Computed values

evGW0@PBEsol predicts that GeTiO4 [Cc] (biaxially strained by +2% in the (100) plane) (remark: doubtful: the cells may differ in a second way, such as a distortion that only some of them made, so their differences needn't come from the stated change) has a calculated band gap of 7.3 eV.
HSE06 gives AlHI [Immm] a calculated band gap of 1.0 eV.
r2SCAN predicts that BaAg2SiSe2Te2 [C2] has a calculated band gap of 0.6 eV.
PBE0@PBE gives NaCl-type SrSe a calculated band gap of 3.8 eV. When SrSe (Fm-3m) is measured, the band gap is 3.81 eV (NaCl type, single crystal, 2 K, indirect, X conduction band to Γ valence band).
optB88-vdW predicts that Li2AgInCl6 (lithium silver indium chloride) [R3] has a calculated band gap of 2.1 eV.
HSE06 predicts that orthorhombic tridymite (SiO2) [C2221] (-3% uniaxial strain along [001], other dimensions held) has a calculated band gap of 7.5 eV. Measurements on unstrained SiO2 (quartz, P3121) find a band gap of 9.0 eV (approximate).
HSE03 gives SrPt2ZnAl intermetallic [I-4m2] a calculated band gap of 0.0 eV.
HSE12s predicts that TaNb2Mo [Immm] has a calculated band gap of 0.0 eV.
LAK predicts that InGaS2 [I4/mcm] (remark: doubtful: so small a gap may close between the k-points) has a calculated band gap of 0.1 eV.
HSE06 predicts that Ge3Si2C [I-4m2] (+1% biaxial strain in the (001) plane) (remark: doubtful) has a calculated band gap of 0.2 eV.
WC predicts that Cu3Al5 [Cmm2] has a calculated band gap of 0.0 eV.
GFN1-xTB (tight binding) gives ordered Si0.5Ge0.5 [R-3m] (biaxially strained by +1.5% in the (0001) plane) a calculated band gap of 0.0 eV. In experiments on Si0.5Ge0.5 (alloy, amorphous), the optical gap is 1.43 eV (film, hydrogenated a-Si,Ge:H, about 50 at.% Ge, magnetron sputtered, Tauc plot).